Computed values

[r²SCAN] Ca2Pt3AgAl4 (P-4m2): compression modulus = 103 GPa
[r²SCAN] BiInTeO6 (P-31c): compression modulus = 138 GPa
[r²SCAN] Ca2Ag4Zn3Al (P-4m2): compression modulus = 66 GPa
[r²SCAN] Mg2Ni2Ga3 (C2/m): compression modulus = 94 GPa
[r²SCAN] phase Egg (AlSiO3(OH)): compression modulus = 140 GPa
[r²SCAN] Sc3NiGa2Al3 (P-62m): compression modulus = 105 GPa
[r²SCAN] Y3Zr3CuTe2 (P-62m): compression modulus = 79 GPa
[r²SCAN+U] K2NaCrO4 (I-4): compression modulus = 41 GPa
[r²SCAN] La4IrAg (F-43m): compression modulus = 51 GPa
[r²SCAN] YHf2Zn9 (R-3m): compression modulus = 107 GPa
[r²SCAN] MnNi3 (R-3m): compression modulus = 187 GPa
[r²SCAN] LaP2 (P2_1/c): compression modulus = 74 GPa
[r²SCAN] AgMg5S6 (C2/m): compression modulus = 78 GPa
[r²SCAN] Rh2HfIn (I4/mmm): compression modulus = 191 GPa
[r²SCAN] Mn2FeGa (P4/mmm): compression modulus = 98 GPa
[r²SCAN] HfZrRh4Zn2 (P4/mmm): compression modulus = 196 GPa